crystal, space group, theory, result
PtSbS, Pmn21, r2SCAN, net moment 0.00 μB per atom
KAuSe, Pmma, r2SCAN, density 5.86 g/cm³; cohesive energy 3.10 eV/atom
MgHfZr, Cmcm, r2SCAN, net moment 0.00 μB per atom
NaBa2TcH6, P-3m1, r2SCAN, density 4.25 g/cm³; energy above competing phases 56 meV/atom; cohesive energy 2.99 eV/atom